At the r²SCAN+rVV10 level, tetragonal P42/nmc ZrO2 with Al and Ta substituting 12.5% and 12.5% of the cations, respectively (unstressed, disorder represented by a single Zr24Al4Ta4O64 quasirandom cell) (remark: this method missed its lab check; the tetragonal cell is distorted, and is tetragonal only on average) shows a relative energy with respect to the ferroelectric Pca2_1 phase of -22.7 meV per formula unit.